First-principles data

Crystal	Space group	Case	Functional	Remark	Result
ScGeS	P4/nmm	-	PET-MAD-S 1.6 (machine-learned potential)	-	C$_{44}$ 50.22 GPa; Poisson's ratio (Hill) 0.241; longitudinal wave velocity of the polycrystalline aggregate 6.282 km s⁻¹; v$_t$ (polycrystal) 3.671 km s⁻¹; Debye temperature (elastic) 462.6 K
tetragonal YBaSe$_2$F	P4/mmm	-	DFT (PBEsol)	-	min. optical phonon freq. at Γ (imag. as negative) 40.92 cm-1; mean electronic dielectric constant ε$_∞$ 5.818; static refractive index n(0) averaged over directions 2.412; signed birefringence (n$_ε$ − n$_ω$) -0.390
Nb5W	Cmmm	-	HSEsol	-	V/N 17.1 Å^3/atom
orthorhombic GaTa$_3$C	Cmcm	-	hybrid DFT (HSE06)	-	E$_f$ -0.62 eV per atom
tetragonal Sn$_2$Rh	I4/mcm	-	MS-B86bl	-	density of states N(E) averaged over approximately E$_F$ ± 0.2 eV 0.379 states/eV per atom
In4Co	I4/mmm	-	SevenNet-l3i5 (machine-learned potential)	-	E$_f$ 0.06 eV per atom
monoclinic Pb$_2$La$_2$S$_3$OCl$_2$	Pm	-	hybrid DFT (HSE06)	-	E$_f$ -1.87 eV per atom
tetragonal InSrK$_2$	P4/mmm	-	HISS+SOC	-	calculated electronic band gap 0.00 eV
orthorhombic TaCa$_3$N$_3$	Cmcm	-	DFT (r2SCAN)	-	E$_f$ -1.25 eV per atom
Si2CGe	Pmm2	-0.75% uniaxial strain along [010]	DFT (r2SCAN)	-	V/N 15.5 Å^3/atom
K6S2Se	I4/mmm	-	DFT (r2SCAN)	without LO-TO splitting	highest optical phonon frequency at Γ 208 cm-1
V3B4	Immm	-	PBEsol+DMFT	-	largest lasting magnetic moment of any d shell in the paramagnetic regime 0.117 μB; largest instantaneous d-shell magnetic moment 1.762 μB; quasiparticle mass renormalisation 1.181